{"formula": "Co3PtCu", "sg": "R3m", "xc": "SevenNet-0 (machine-learned potential)", "frequency of the lowest Γ-point optical mode (negative values denote imaginary frequencies) [cm^-1]": 50.85}
{"formula": "AuTaBr6", "sg": "R-3", "case": "at 4 GPa", "xc": "r2SCAN", "CBM effective mass [m_0]": 0.89}
{"formula": "barium titanium selenide", "sg": "P3m1", "case": "fixed BaTiS3 cell", "xc": "PBEsol", "CBM effective mass [m_0]": 0.54}
{"formula": "Hg3STe2", "sg": "C2", "case": "C2-ordered, unlike-pair fraction 48%", "xc": "r2SCAN", "remark": "doubtful", "orientationally averaged effective hole mass (harmonic average) [m_0]": 0.572}
{"formula": "kotulskite (PdTe)", "sg": "P63/mmc", "xc": "vdW-DF2", "density of states N(E) averaged over approximately EF ± 0.2 eV [states/eV per atom]": 0.518, "average Fermi velocity [10⁵ m/s]": 5.678}
{"formula": "LaPd2Al2", "sg": "P4/nmm", "case": "+1.5% biaxial strain in the (001) plane", "xc": "PBEsol", "frequency of the lowest Γ-point optical mode (negative values denote imaginary frequencies) [cm^-1]": 42.21}
{"formula": "IrMn", "sg": "P4/mmm", "case": "(001) in-plane biaxial strain of +1.5%, no out-of-plane cell relaxation", "xc": "PBEsol+SOC", "net magnetic moment μ [μB per atom]": 0.00}
{"formula": "CaIrFeGe2", "sg": "I-4m2", "xc": "MS-B86bl", "remark": "doubtful", "formation energy per atom [eV atom⁻¹]": -0.48}
{"formula": "TiFeCoGa", "sg": "F-43m", "xc": "MACE-MPA-0 (machine-learned potential)", "bulk modulus [GPa]": 183}
{"formula": "Cu2CoS3", "sg": "Pmmn", "case": "uniaxial [001] strain of -0.5%", "xc": "PBEsol+DMFT", "highest long-lived on-site d-electron moment in the paramagnetic (PM) phase [Bohr magnetons]": 0.238, "largest instantaneous d-shell moment m_inst [Bohr magnetons]": 1.524, "quasiparticle mass enhancement factor m*/mb": 1.249}
{"formula": "ordered SnTe0.25S1.75", "sg": "P3m1", "case": "-1.5% (0001) biaxial strain", "xc": "r²SCAN+D3(BJ)", "CBM effective mass [m_0]": 0.44}
{"formula": "CoPtNi3Al5", "sg": "I4mm", "xc": "PBEsol", "density of states N(E) averaged over approximately EF ± 0.4 eV [states/eV per atom]": 0.505}